Calculated properties

We ran r2SCAN ΔSCF on r2SCAN+rVV10 geometries on a Cl atom (in ClZn; bonded to Zn) of reacted ZnCl2 (split into ClZn (on Cu) and Cl (on Cu)) on Cu(111) (clean surface) (coverage 1.14 per nm²) (remark: its lab check passed, but had no case like this; other products may be lower; a charge-transfer final state, so the main line may lie higher) and found that its Cl 2p3/2 XPS peak position on a Fermi-referenced binding-energy scale calibrated with one measured line is 197.68 eV. When a Cl atom (bonded to Si; accepting 2 H bonds from O) of intact adsorbed SiH3Cl on amorphous Al2O3 with 7.2 OH per nm² (coverage 0.90 per nm²) is calculated with PBEsol ΔSCF on r2SCAN+rVV10 geometries (remark: its lab check passed, but had no case like this; one small patch, and a learned potential made the glass; the surface is metastable, as it has a lower form; a bond of the surface opens), the chlorine 2p3/2 ionisation energy referred to the adsorbate-free surface's vacuum level after calibration against a single measured line is 203.44 eV. We ran r2SCAN ΔSCF on r2SCAN+rVV10 geometries on a Cl atom (bonded to Al and 2 Ni of the surface) of reacted SnCl4 (split into Cl3Sn (on Al and Ni) and Cl (on Al and Ni)) on bare NiAl(110) (coverage 1.08 per nm²) (remark: its lab check passed, but had no case like this; other products may be lower) and found that its Cl 2p3/2 XPS peak position on a Fermi-referenced binding-energy scale calibrated with one measured line is 198.87 eV. When a Cl atom (in Cl3Ti; bonded to Ti, and to Hf of the surface; one of 2 alike) of the adsorbed product of the step O-H* + TiCl4 → O-TiCl3* + HCl on monoclinic HfO2(-111) hydroxylated to 2.3 bridged and 2.3 terminal OH groups/nm² (coverage 0.76 per nm²) is calculated with HSE06 ΔSCF on r2SCAN+rVV10 geometries (remark: its lab check passed, but had no case like this; the product may have lower forms), the chlorine 2p3/2 ionisation energy referred to the adsorbate-free surface's vacuum level after calibration against a single measured line is 203.98 eV. When a Cl atom (in Cl3H2HfO3Si; bonded to Si; one of 3 alike) of the adsorbed product of the step Hf-O-H* + SiCl4 → Hf-O-SiCl3* + HCl (earlier: HfCl4 binds at O-H and loses Cl as HCl, then H2O replaces the grafted group's Cl with OH, releasing HCl (three times)) on (101) surface of α-cristobalite SiO2 with a single-silanol density of 4.9 nm⁻² (coverage 0.61 per nm²) is calculated with r2SCAN ΔSCF on r2SCAN+rVV10 geometries (remark: its lab check passed, but had no case like this; the product may have lower forms), the chlorine 2p3/2 ionisation energy referred to the adsorbate-free surface's vacuum level after calibration against a single measured line is 205.68 eV. We ran HSE06 ΔSCF on r2SCAN+rVV10 geometries on a Cl atom (bonded to Ta; Cl-Ta 2.25 Å; one of 2 alike) of intact adsorbed TaCl5 on unpassivated silicon (100) in the p(2×2) tilted-dimer structure (coverage 0.85 per nm²) (remark: its lab check passed, but had no case like this; partly dissociated, with a bond stretched by over 18%; at best metastable, as a reacted form is lower; less sure, as electrons probably drifted into a level that the hole pulls down) and found that its chlorine 2p3/2 ionisation energy referred to the adsorbate-free surface's vacuum level after calibration against a single measured line is 204.81 eV. We ran PBEsol ΔSCF on r2SCAN+rVV10 geometries on a Cl atom (bonded to Ru of the surface) of intact adsorbed SnCl4 on clean (110) surface of RuAl (coverage 1.00 per nm²) (remark: its lab check passed, but had no case like this; partly dissociated, with a bond stretched by over 18%; at best metastable, as a reacted form is lower) and found that its Cl 2p3/2 XPS peak position on a Fermi-referenced binding-energy scale calibrated with one measured line is 197.65 eV. We ran r2SCAN ΔSCF on r2SCAN+rVV10 geometries on a Cl atom (bonded to Zn of the surface) of reacted SiMe3Cl (split into C3H9Si (on O) and Cl (on Zn)) on hydroxylated wurtzite ZnO(0001) with a bridging OH density of 5.6 × 10¹⁴ cm⁻² (coverage 0.92 per nm²) (remark: its lab check passed, but had no case like this; the slab has an unscreened polarization field; the slab's own field lowers the top's lines by roughly 0.2 eV against the substrate's; other products may be lower) and found that its chlorine 2p3/2 ionisation energy referred to the adsorbate-free surface's vacuum level after calibration against a single measured line is 201.57 eV. When a Cl atom (in Cl2HSi; bonded to Si; one of 2 alike) of the adsorbed product of the step N-H* + SiHCl3 → N-SiHCl2* + HCl on β-Si3N4(0001) surface with 6.0 NH2 and 6.0 NH groups per nm² (coverage 0.67 per nm²) is calculated with PBEsol ΔSCF on r2SCAN+rVV10 geometries (remark: its lab check passed, but had no case like this; the product may have lower forms), the chlorine 2p3/2 ionisation energy referred to the adsorbate-free surface's vacuum level after calibration against a single measured line is 204.19 eV. We ran RPBE ΔSCF on r2SCAN+rVV10 geometries on a Cl atom (in Cl3Hf; bonded to Hf) of the adsorbed product of the step HfCl4 → HfCl3* + Cl* on W(110) (clean surface) (coverage 0.88 per nm²) (remark: its lab check passed, but had no case like this; the product may have lower forms; a charge-transfer final state, so the main line may lie higher) and found that its Cl 2p3/2 XPS peak position on a Fermi-referenced binding-energy scale calibrated with one measured line is 198.82 eV. When a Cl atom (bonded to Ta; Cl-Ta 2.35 Å) of intact adsorbed TaCl5 on amorphous InGaZnO4 with 6.9 OH groups/nm² (coverage 0.86 per nm²) is calculated with HSE06 ΔSCF on r2SCAN+rVV10 geometries (remark: its lab check passed, but had no case like this; one small patch, and a learned potential made the glass; the surface is metastable, as it has a lower form; at best metastable, as a reacted form is lower; a bond of the surface opens), the chlorine 2p3/2 ionisation energy referred to the adsorbate-free surface's vacuum level after calibration against a single measured line is 203.05 eV. When a Cl atom (bonded to Ga, and to Ru of the surface; one of 3 alike) of intact adsorbed GaCl3 on Ru(0001) (clean surface) (coverage 0.99 per nm²) is calculated with r2SCAN ΔSCF on r2SCAN+rVV10 geometries (remark: its lab check passed, but had no case like this; at best metastable, as a reacted form is lower), the Cl 2p3/2 XPS peak position on a Fermi-referenced binding-energy scale calibrated with one measured line is 198.64 eV. We ran PBEsol ΔSCF on r2SCAN+rVV10 geometries on a Cl atom (bonded to Ti of the surface) of reacted SiH2Cl2 (split into ClH2Si (on Ti) and Cl (on Ti)) on clean (100) surface of TiN (coverage 0.86 per nm²) (remark: its lab check passed, but had no case like this; other products may be lower) and found that its Cl 2p3/2 XPS peak position on a Fermi-referenced binding-energy scale calibrated with one measured line is 197.97 eV. We ran RPBE ΔSCF on r2SCAN+rVV10 geometries on a Cl atom (bonded to Ti, and to Mo of the surface) of intact adsorbed TiCl4 on Mo(110) with half a monolayer of O adsorbed at three-fold hollows in a (2×1) pattern (coverage 0.89 per nm²) (remark: its lab check passed, but had no case like this; partly dissociated, with a bond stretched by over 18%; at best metastable, as a reacted form is lower) and found that its Cl 2p3/2 XPS peak position on a Fermi-referenced binding-energy scale calibrated with one measured line is 198.84 eV. We ran RPBE ΔSCF on r2SCAN+rVV10 geometries on a Cl atom (bonded to Al) of intact adsorbed AlCl3 on clean Si-Co-Si trilayer-terminated CoSi2(111) (coverage 0.91 per nm²) (remark: its lab check passed, but had no case like this) and found that its Cl 2p3/2 XPS peak position on a Fermi-referenced binding-energy scale calibrated with one measured line is 198.59 eV. We ran HSE06 ΔSCF on r2SCAN+rVV10 geometries on a Cl atom (bonded to C; one of 4 alike) of gaseous carbon tetrachloride (CCl4) (isolated molecule) and found that its Cl 2p3/2 CEBE (vs. vacuum, calibrated to one measured line) is 206.91 eV and its chemical shift ΔEb of the chlorine 2p3/2 binding energy relative to chlorine bonded to hydrogen in HCl vapour is -0.48 eV.